We ran r2SCAN on HfNi2Be3 [P6/mmm] (no spin) and found that its density is 8.12 g/cm³, its cohesive energy is 4.96 eV/atom and its states at Fermi level is 0.66 per eV per atom.
We ran r2SCAN, quasi-harmonic to first order on ThFe₄P₁₂ [Im3̄] and found that its mean linear thermal expansion at 300 K by r2SCAN is 7.0 10⁻⁶/K, its mean linear thermal expansion from 300 to 1000 K by r2SCAN is 8.0 10⁻⁶/K, its mean Grüneisen parameter at 300 K by r2SCAN is 1.43 and its thermal pressure coefficient at 300 K by r2SCAN is 3.50 MPa/K.